Formula & Symmetry & Case & Method & Result \\
\hline
langasite-type Ba3Fe3Si2TaO14 & - & 120° spin structure & DFT-PBEsol & maximum site-projected spin moment 3.859 μB; energy difference E − E(ferromagnetic start) -63.96 meV per Fe atom \\
RuTi2O6 & P312 & biaxially strained by +1.5% in the (0001) plane & HSE03 & maximum site-projected spin moment 1.457 μB \\
ordered V2NbMo0.5W0.5Se8 & Amm2 & - & DFT-HSE06 & maximum site-projected spin moment 1.357 μB \\
Ca2CoO3 & Immm & on the lattice of Ca2MnO3 & DFT-HSE06 & maximum site-projected spin moment 2.702 μB \\